Calculated properties

1. tetragonal RuNiCu3 (110) (I4mm), 5.3 Å film: GGA-PBEsol E_surf 2.3 J/m^2